First-principles data

Crystal	Case	Theory	Remark	Absolute oxygen-17 quadrupolar coupling C_Q averaged over all oxygen atoms [MHz]	Average magnitude of C_Q(¹⁷O) for the 44 O atoms bonded to 3 metals [MHz]	Average magnitude of C_Q(¹⁷O) for the 51 O atoms bonded to 4 metals [MHz]
a-InGaZnO4 obtained at a quenching rate of 3 K ps⁻¹	96 O atoms, melt-quench model no. 4, without defects	r2SCAN meta-GGA	such values missed their lab check; a learned potential made the glass	3.59	4.84	2.53